First-principles data

1. Na2HfTe2S (C2/m): r²SCAN+rVV10 atomic volume 26.3 Å³ per atom
2. cubic Al16Pt7Zr6 (Fm-3m, #225): r2SCAN (remark: metallic, and in good metals electrons carry most of the heat) carrier thermal conductivity at 300 K according to the Wiedemann–Franz law 11 W/(m K), Pugh ratio (K/G) 1.70, longitudinal sound velocity 5.85 km s⁻¹, speed of sound (transverse waves) 3.36 km s⁻¹, mean sound velocity v_m 3.73 km s⁻¹, Debye temperature θ_D 438 K, κ_L,min 1.1 W/(m K)
3. trigonal AgCl6PdRb (P312, #149): r²SCAN+rVV10 shifted to the HSE06 gap absorption threshold for vertical transitions at α = 10 μm⁻¹ 1.84 eV, ideal solar cell efficiency η (thickness L = 0.5 μm, direct absorption) 14.8 %
4. rhombohedral BaNi2Zn (R-3m, #166): r2SCAN incompressibility 66 GPa